DFT results

## Ti4NiC2 (Cmcm), Al_Ni center, substitution level 1/6
DFT (r2SCAN) results
cell length a: 3.093 Å
unit cell dimension b: 10.31 Å
c lattice constant: 10.98 Å
mean dopant–neighbour distance over the 6 closest atoms: 2.593 Å
atomic volume change ΔΩ/Ω0: 1.167 %

## CaIrO3-type MgGeO3, Co_Mg center, substitution level 1/6
hybrid DFT (HSE06) results
cell length a: 2.810 Å
unit cell dimension b: 9.378 Å
c lattice constant: 6.926 Å
mean dopant–neighbour distance over the 8 closest atoms: 2.258 Å
atomic volume change ΔΩ/Ω0: 0.662 %

## Ti4AuSbN2 (P-6m2)
DFT (r2SCAN) results
cell length a: 3.131 Å
c lattice constant: 13.12 Å

## Zn5Se3Te2 (R3m)
DFT (r2SCAN) results
cell length a: 4.139 Å
c lattice constant: 50.59 Å